DFT results

At the rev-vdW-DF2 level, the band of the bend of GeH bonded to two Ge (one mode per cell) at the reacting site after the step GeH3* → GeH* + H2(g) (at two bonded surface atoms (Ge-GeH3 and Ge-H)) on H-terminated Si(110) (apart from the reaction site) (cell covering 1.3 square nanometres) (remark: not checked against measurements; the product may have lower forms) shows an IIR per cell (E ⊥ surface) of 4.3 km/mol.
According to rev-vdW-DF2, the band of the bend of OH bonded to Hf and Si (mixed with the bend of OH bonded to Si; motion of the slab's own bonds; the higher in wavenumber of 2 such; 2 modes per cell) at the reacting site before the step Hf-O-H* + HfCl4 → Hf-O-HfCl3* + HCl (earlier: HfCl4 binds at O-H and loses Cl as HCl, then H2O replaces the grafted group's Cl with OH, releasing HCl (three times)) on hydroxylated α-cristobalite SiO2(101) (single silanols, 4.9 OH/nm²) (cell covering 1.6 square nanometres) (remark: not checked against measurements) has an IIR per cell (E ⊥ surface) of 18 km/mol.